At the DFT-r2SCAN level, GaGe2Te (R3m) (temperature: 300, doping: 20) shows a hole conductivity effective mass m*_c (p = 10²⁰ cm⁻³, T = 300 K) of 0.34 m_0, a complexity factor N_v*K* at a hole doping level of 10²⁰ cm⁻³ and T = 300 K of 1.3 and a (S²σ)_max for hole doping along the highest-PF axis (CRTA, τ = 10 fs, T = 300 K) of 8.6 μW/(cm K²).